## reaction Al(Me-amd)I2* → AlI2* + Me-amd* on Al-terminated θ-CuAl2(001), Me-amd: N,N'-dimethylacetamidinate
harmonic transition-state theory on RPBE//rev-vdW-DF2 results
remark: only an estimate, as no saddle converged
200 °C forward rate constant, log10(k/s⁻¹): 13.0
300 °C forward rate constant, log10(k/s⁻¹): 13.1
400 °C forward rate constant, log10(k/s⁻¹): 13.1
log10 of the reverse rate constant in s⁻¹ at 300 °C, per site at unit coverages: 5.2
log10 of the probability of reaction per surface impingement from the gas at 300 °C: -8.7

## PSG with a cation fraction P/(P + Si) of 1/9 (model Si₃₂P₄O₇₄), reaction P=O + HF → P(F)-OH of one molecule with one P=O bond, at one 1.46 Å bond picked as typical, with the attacked P bonded to 4 O, and the double bond's O to 1 P, before the molecule comes
r²SCAN+rVV10 results
remark: the glass is a bond-switching model
net atomic charge on the attacked P (Bader): 3.78 e
AIM charge on the O of the double bond: -1.48 e

## amorphous indium gallium zinc oxide with an atomic ratio of In:Ga:Zn = 3:1:2, In atom (bonded to 6 O at 2.13 to 2.42 Å), defect-free, quenched sample 7
LAK on r²SCAN geometries results
remark: such values missed their lab check, which had only other elements; a learned potential made the glass
¹¹⁵In NQCC (C_Q): 243 MHz

## iridium (space group Fm3̄m, cubic), cobalt diffusion via vacancies, on Ir's site, paired with a vacancy of Ir
PBEsol on r²SCAN geometries results
remark: the same calculation in r2SCAN missed its lab check on differences between solutes
diffusion activation energy at the equilibrium vacancy concentration: 4.37 eV
extrinsic diffusion activation energy (fixed vacancy concentration): 2.53 eV

## β-Si3N4(0001) with 6.0 OH and 6.0 NH per nm², reaction O-H* + MoO2Cl2 → O-MoO2Cl* + HCl at a full inhibitor layer of bis(dimethylamino)dimethylsilane (bound by SiMe2(NMe2)2 + H* → SiC4H12N* + C2H7N; 2.0 per nm²), 1.50 nm² cell
optB88-vdW//r²SCAN+rVV10 results
remark: not checked against measurements; the slab has a lower form
ΔE_rxn (separated reactants → adsorbed products): 0.30 eV
ΔE, separated reactants → separated products: 0.61 eV

## the gas-phase dissociation [(ZnCl2)2]⁻ (rearranged) → ZnCl2⁻ + ZnCl2
ωB97M-V//ωB97X-D3(BJ) results
remark: not checked against measurements
dissociation energy at 0 K: 1.70 eV

## a-Ga-Zn-O (cation ratio Ga:Zn = 1:5), Zn atom (neighbours O at 1.91, 1.98 and 2.00 Å; nearest metal Zn at 2.84 Å; 2.47 Å from the defect) at an O vacancy (charge +1; the missing O was bonded to 4 Zn; nearest metals Zn at 1.8 Å, Zn at 2.1 Å, Zn at 2.3 Å, Zn at 2.5 Å and Zn at 3.4 Å)
LAK on r²SCAN geometries results
remark: not checked against measurements; a learned potential made the glass; the isotropic part lacks core polarization; this form is never the stable one in HSE06
isotropic ⁶⁷Zn hyperfine coupling constant: 63.1 MHz
smallest-magnitude principal value of the ⁶⁷Zn hyperfine tensor: 55.4 MHz
principal value of A(⁶⁷Zn) with the second-largest magnitude: 58.5 MHz
⁶⁷Zn hyperfine principal value (largest in magnitude): 75.3 MHz

## OH-terminated amorphous SiO₂ (4.1 OH nm⁻²), reaction O-H* + Ge2H6 → O-GeH3* + GeH4, 1.45 nm² cell
HSE06-D3(BJ)//r²SCAN+rVV10 results
remark: r2SCAN+rVV10 missed its lab check on barriers; one patch of a glass that a learned potential made; the slab has a lower form
activation energy from the adsorbed state: 2.18 eV
energy of the transition state with respect to the separated reactants: 1.48 eV

## amorphous indium gallium zinc oxide with an atomic ratio of In:Ga:Zn = 5:1:3, In atom (bonded to 6 O; 2.94 Å from the defect) at interstitial H (charge -1; as H on metal; nearest metals Zn at 1.6 Å, Zn at 1.7 Å, Zn at 2.9 Å, In at 2.9 Å and Ga at 3.0 Å)
DFT-r2SCAN results
remark: not checked against measurements; a learned potential made the glass; usually not the lowest form at this charge; without the cell's charged background, about 0.2 eV higher per unit of positive charge; with the core hole its sign may differ
initial-state In 1s binding energy relative to the average for indium in the defect-free film: -0.29 eV
initial-state ΔBE(In 1s) vs. the same atom without the defect: -0.09 eV

## gaseous SiMe2(NEt2), name: (diethylamido)dimethylsilicon
ωB97M-V without VV10//ωB97X-D3(BJ) results
remark: not checked against measurements
isotropic static electronic polarizability: 17.9 Å3

## otherwise adsorbate-free Si(001)-(2×1), reaction Cl* + H* → HCl(g) (recombinative desorption) at facing atoms of two dimer rows (Si-Cl and Ge-H), 2.36 nm² cell
transition-state theory on HSE06-D3(BJ)//r²SCAN+rVV10 results
remark: r2SCAN+rVV10 missed its lab check on barriers; a state with two lone dangling bonds may have a lower, spin-polarized form; the products lie above the transition state
log10 of the rate constant in s⁻¹ at 400 °C: -0.3
log10 of the rate constant in s⁻¹ at 600 °C: 2.8
log10 of the rate constant in s⁻¹ at 800 °C: 4.8
log10 of the rate constant in s⁻¹ at 1000 °C: 6.2

## CH₃CHCHC* dissociation to CH₂CHCHC* + H* at the (111) surface of rhodium
harmonic transition-state theory on optB88-vdW//rev-vdW-DF2 results
remark: the same calculation in rev-vdW-DF2 missed its lab check on barriers
200 °C forward rate constant, log10(k/s⁻¹): 8.0
300 °C forward rate constant, log10(k/s⁻¹): 8.8
400 °C forward rate constant, log10(k/s⁻¹): 9.4
log10 of the reverse rate constant in s⁻¹ at 300 °C, per site at unit coverages: 6.2

## monoclinic (P21/c) ZrO₂ in which Si takes 12.5% of the metal sites by successively filling neighbouring metal planes normal to the a axis of the polar structure, stress-free, Zr28Si4O64 cell
DFT-PBEsol results
remark: not checked against measurements
total energy relative to the ferroelectric orthorhombic phase (Pca21): -24.6 meV per formula unit

## InGaZnO₄ in a low-density amorphous state at 5.53 g/cm³, O atom (bonded to 1 In and 2 Ga; 3.63 Å from the defect) at an O vacancy holding two H (charge +2; as one H on metal and a hydroxyl; the missing O was bonded to 2 In and 2 Zn; nearest metals In at 1.9 Å, In at 2.1 Å, Zn at 2.4 Å, Zn at 3.1 Å and Ga at 3.6 Å)
DFT-r2SCAN results
remark: not checked against measurements; a learned potential made the glass; without the cell's charged background, about 0.2 eV higher per unit of positive charge; with the core hole its sign may differ
initial-state O 1s binding energy relative to the average for oxygen in the defect-free film: -0.29 eV
initial-state ΔBE(O 1s) vs. the same atom without the defect: 0.05 eV

## hydroxylated monoclinic ZrO2(-111), with 4.5 bridging OH per nm², surface Zr atom (bonded to 6 O, and to C of the adsorbate; 1.6 Å below the adsorbate-free surface's top heavy atom) beside the adsorbed product of the step OH* + aniline → NHPh* + H2O, coverage 0.75 per nm²
r²SCAN+rVV10 results
remark: the product may have lower forms
shortest Zr–O bond length: 2.01 Å
longest Zr–O bond length: 2.29 Å
Zr–C bond length to the adsorbate: 2.82 Å

## tin atom replacing selenium in a free-standing InSe monolayer
dielectric-dependent range-separated hybrid r²SCAN results
remark: such values missed their lab check
E(+/0) - E_VBM: 0.77 eV
E_CBM - E(+/0): 2.40 eV
Fermi-level position of the +1/0 charge-state transition, with the vacuum level as zero: -6.17 eV
E(0/-) - E_VBM: 2.33 eV
E_CBM - E(0/-): 0.85 eV
Fermi-level position of the 0/-1 charge-state transition, with the vacuum level as zero: -4.62 eV